When MnLiCs₂O₄ in Cmc2₁ is calculated with r²SCAN+U, the mass density is 4.39 g/cm^3 and the energy relative to competing phases is -3 meV per atom. When BaSF in C2/m is calculated with r²SCAN+rVV10, the mass density is 4.67 g/cm^3, the energy relative to competing phases is -26 meV per atom and the cohesive energy (E_coh) is 5.05 eV per atom. When antiperovskite ZnNi₃N is calculated with DFT-PBE, the mass density is 7.95 g/cm^3, the energy relative to competing phases is -33 meV per atom, the cohesive energy (E_coh) is 4.27 eV per atom and the total density of states (TDOS) at EF is 0.58 per eV per atom. We ran DFT (r2SCAN) on AlNbZr in I4/mmm and found that its mass density is 6.01 g/cm^3, its energy relative to competing phases is 49 meV per atom, its cohesive energy (E_coh) is 5.58 eV per atom and its total density of states (TDOS) at EF is 0.90 per eV per atom. Measurements on MnO2 (phase not stated) find a density of 5.08 g/cm³. When MnO2 in Cmmm is calculated with r²SCAN+U, the mass density is 4.98 g/cm^3, the energy relative to competing phases is 102 meV per atom and the total density of states (TDOS) at EF is 0.13 per eV per atom. We ran DFT (r2SCAN) on AlCo₃Sc₂ in P6₃/mmc and found that its mass density is 5.56 g/cm^3, its cohesive energy (E_coh) is 4.69 eV per atom and its total density of states (TDOS) at EF is 0.714 per eV per atom. We ran DFT-PBE on GeSiTe₃ in F4̄3m and found that its mass density is 2.85 g/cm^3, its energy relative to competing phases is 46 meV per atom and its cohesive energy (E_coh) is 3.13 eV per atom. We ran DFT-PBEsol on Sr₂BC₃N₃ in Cm and found that its mass density is 2.99 g/cm^3.